Computed values

Calculations on Sc6ZnP2S3 (space group C2/m) with r2SCAN yield a states at the Fermi level per eV per atom of its element (Sc 3d) of 0.52, a states at the Fermi level per eV per atom of its element (Zn 3d) of 0.007, a states at the Fermi level per eV per atom of its element (P 3p) of 0.074 and a states at the Fermi level per eV per atom of its element (S 3p) of 0.066.
Calculations on Y2Re3Al (space group P63/mmc) with r2SCAN yield a states at the Fermi level per eV per atom of its element (Y 4d) of 0.59, a states at the Fermi level per eV per atom of its element (Re 5d) of 0.48 and a states at the Fermi level per eV per atom of its element (Al 3p) of 0.30.
With r2SCAN+rVV10, we obtain for Ba2MgZnSb4 (space group I-4m2) a states at the Fermi level per eV per atom of its element (Ba 5d) of 0.13, a states at the Fermi level per eV per atom of its element (Zn 3d) of 0.00, a states at the Fermi level per eV per atom of its element (Sb 5s) of 0.010 and a states at the Fermi level per eV per atom of its element (Sb 5p) of 0.16.
Calculations on Ti2N (space group R-3m) with r2SCAN yield a states at the Fermi level per eV per atom of its element (Ti 3d) of 0.56 and a states at the Fermi level per eV per atom of its element (N 2p) of 0.047.
Calculations on Ti5NbBi2 (space group P-4m2) with r2SCAN yield a states at the Fermi level per eV per atom of its element (Ti 3d) of 0.68, a states at the Fermi level per eV per atom of its element (Nb 4d) of 0.57, a states at the Fermi level per eV per atom of its element (Bi 6s) of 0.006 and a states at the Fermi level per eV per atom of its element (Bi 6p) of 0.073.
With r2SCAN, we obtain for HfAuSi (space group Cmcm) a states at the Fermi level per eV per atom of its element (Hf 5d) of 0.66, a states at the Fermi level per eV per atom of its element (Au 5d) of 0.083 and a states at the Fermi level per eV per atom of its element (Si 3p) of 0.14.
With r2SCAN, we obtain for NpC (neptunium monocarbide) (space group R-3m) a states at the Fermi level per eV per atom of its element (Np 6d) of 0.20, a states at the Fermi level per eV per atom of its element (Np 5f) of 0.83 and a states at the Fermi level per eV per atom of its element (C 2p) of 0.25.
With r2SCAN, we obtain for Ta2NiB2 (space group P4/mbm) a states at the Fermi level per eV per atom of its element (Ta 5d) of 0.61, a states at the Fermi level per eV per atom of its element (Ni 3d) of 0.78 and a states at the Fermi level per eV per atom of its element (B 2p) of 0.11.